First-principles data

When rhombohedral MoLu6O12 in R-3, No. 148 (temperature: 300) is calculated with hybrid DFT (HSE06), the κ_L,c (300 K, BTE, HSE06) is 3.12 W m-1 K-1.

We ran hybrid DFT (HSE06) on SnGa5KP6 in R3m, No. 160 (temperature: 300) and found that its κ_L,c (300 K, BTE, HSE06) is 2.82 W m-1 K-1.